With DD-PBE0 on HSE06 geometries, we obtain for the Co_In defect in cubic In₂O₃ (charge -1, spin 3/2, on the In site with 6 O at a mean 2.19 Å, about C2 symmetry, nucleus: In with 6 O at 2.15 to 2.21 Å, 3.33 Å from the atom with the most spin, mean of 2 alike) a CQ(¹¹⁵In) of 149 MHz and a net spin within the atom's Voronoi cell of 0.000 electrons.